Compound	Symmetry	Case	Functional	Remark	Result
amorphous Al$_2$O$_3$ with 7.2 OH/nm²	-	reaction MoCl5 → MoCl4* + Cl* at a full inhibitor layer of methanesulfonic acid (bound by MeSO3H + OH* → CH3SO3* + H2O; 3.6 per nm²), 1.11 nm² supercell	HSE06-D3(BJ)//r2SCAN+rVV10	not checked against measurements; a surface atom is drawn up, over an unknown barrier; one patch of a glass that a learned potential made; the slab has a lower form	ΔE$_{rxn}$ (separated reactants → adsorbed products) -0.36 eV
melt-quenched amorphous InGaZnO$_4$ (quench rate 3 K/ps)	-	O atom (bonded to 1 Ga and 2 Zn; 2.00 Å from the defect) at interstitial H (charge +1; as a hydroxyl; nearest metals Zn at 2.4 Å, In at 2.6 Å, In at 2.7 Å, Zn at 2.9 Å and Zn at 3.0 Å)	LAK on r2SCAN geometries	such values missed their lab check; a learned potential made the glass	electric quadrupole coupling constant C_Q of the O-17 nucleus 4.10 MHz
Ge	-	nitrogen-vacancy complex (VGe–NGe), overall spin moment 0 μB when the defect charge is -1, 1 μB when it is -2	HISS	the spin is unsure; such values missed their lab check	structural relaxation energy of the q = -1 state from the atomic positions of the q = -2 state 0.11 eV; dimensionless Huang–Rhys coupling constant S for the defect relaxing in charge state -1 from its charge -2 geometry 11; effective phonon energy ħΩ in charge state -1, along the -1/-2 configuration coordinate 10 meV; structural relaxation energy of the q = -2 state from the atomic positions of the q = -1 state 0.13 eV; dimensionless Huang–Rhys coupling constant S for the defect relaxing in charge state -2 from its charge -1 geometry 12; effective phonon energy ħΩ in charge state -2, along the -1/-2 configuration coordinate 11 meV
bixbyite In$_2$O$_3$	Ia-3	magnesium on the indium site (MgIn), charge 0, spin 1/2, on the In site with 6 O at a mean 2.19 Å, about C2 symmetry, nucleus: Mg with 6 O at 2.09 to 2.17 Å, part of the defect, 2.09 Å from the atom with the most spin	PBEsol on HSE06 geometries	a lower, rearranged state exists; the sign means little, as η is near 1	e²qQ/h for ²⁵Mg 4.02 MHz
a-Ga$_2$O$_3$	-	reaction Ga-O + H2O → Ga-OH + H-O of one molecule with one Ga-O bond, bond selected as typical, Ga–O distance 1.84 Å, first shell of 4 O for the attacked Ga and 3 Ga for the leaving O, Ga–O–Ga angles involving the bond 114°, 114°	PBE0-D3(BJ) on r2SCAN+rVV10 geometries	a learned potential made the glass; the attacked bond doesn't fully break	calculated electronic gap of the cell at k = 0 in the transition state (TS) 4.46 eV; calculated Γ-point band gap of the product supercell 4.48 eV
pair of neutral Mg and Bi atoms in vacuum	-	lowest-energy state found, ratio of the interatomic potential to the unscreened nuclear repulsion	scalar-relativistic r2SCAN	not checked against measurements	interatomic screening function at 0.6 Å separation 0.0356; interatomic screening function at 0.7 Å separation 0.0251; interatomic screening function at 0.8 Å separation 0.0182; interatomic screening function at 0.9 Å separation 0.0130
the gas-phase dissociation toluene → C7H7 (SMILES Cc1[c]cccc1) + H	-	-	CCSD(T)//ωB97X-D3(BJ)	not checked against measurements	ΔE$_{diss}$(0 K) 4.79 eV
CaTiO$_3$ perovskite	-	(001) layer biaxially strained by +1%, P1 space group, pseudocubic a axis no longer than b	PBEsol	the same calculation in r2SCAN+rVV10 missed its lab check; functionals disagree on how polar it is; the cell is polar, so this may be a frozen ferroelectric's response; r2SCAN+rVV10 missed a lab check of how strain shifts anatase's soft mode	ω$_{soft}$ (E ∥ a) 80 cm⁻¹; soft-mode frequency (E ∥ b) 80 cm⁻¹; frequency of the c-polarised soft phonon 115 cm⁻¹; Δε$_{soft}$/ε$_{ion}$ along a 0.52; soft-mode fraction of the ionic dielectric tensor component ε$_{ion}$,bb 0.64; c-axis soft-mode contribution normalized to the c-axis ionic dielectric constant 0.31
methylated a-SiO$_2$ slab modeling SiOCH, bearing 2.8 Si-CH$_3$ groups and 1.4 OH groups per nm²	-	RuO4 adsorbed on a full inhibitor layer of (dimethylamino)dimethyl(octyl)silane (bound by SiMe2(nOct)(NMe2) + H* → SiC10H23* + C2H7N; 0.7 per nm²), 1.45 nm² supercell	rev-vdW-DF2//r2SCAN+rVV10	not checked against measurements; one patch of a glass that a learned potential made; the slab may have a lower form	molecular ΔE$_{ads}$ (negative for binding) -0.34 eV
gas-phase dissociative ionization e⁻ + AuMe(CNMe) → AuMe⁺ + CNMe + 2 e⁻	-	CNMe: methyl isocyanide	r2SCAN-D4//ωB97X-D3(BJ)	not checked against measurements	thermochemical threshold at 0 K 11.45 eV
hydrogen-terminated Si-face 4H-SiC(0001) surface (one H on each surface Si)	-	band of the Si-H stretch of SiH bonded to three C (the higher in wavenumber of 2 such; 2 modes per cell) at the reacting site after the step Si-H* + HfCl4 → Si-HfCl3* + HCl, cell area 1.0 nm²	PBEsol	the product may have lower forms	mean length of the bonds involved in the stretch 1.499 Å
freestanding (001)-oriented monoclinic Hf$_{0.5}$Zr$_{0.5}$O$_2$ (P21/c) thin film with a thickness of 4 cation layers	-	Hf/Zr alternating plane by plane, after adsorption of 2 H$_2$O per side per 27 Å² cell	HSE06 on r2SCAN+rVV10 geometries	not checked against measurements	energy with respect to the bulk monoclinic (P21/c) phase and isolated H$_2$O at 0 K 10.2 meV per cation; bulk energy of the parent phase with respect to monoclinic P21/c bulk 0.1 meV per cation